Task: estimate the DSH result for ZnGaScO$_{4}$ (space group R3m, no. 160).
Answer: theoretical smallest direct gap 5.590 eV

Task: estimate the DFT-LDA result for full-Heusler Co$_{2}$TiGe (-1% (110) biaxial strain).
Answer: mean density of states in a window of roughly ±0.2 eV centred on E$_{F}$ 0.934 states/eV per atom, Fermi-surface average of v$_{F}$ 1.834 10⁵ m/s, spin polarization near the Fermi level -17.52 % and largest local magnetic moment (spin contribution) 0.667 μ_B